Simulation summary

zinc tin nitride [#29]
functional: rev-vdW-DF2
remark: doubtful: it includes the strain energy of another functional's geometry
ΔH$_f$: 0.07 eV atom⁻¹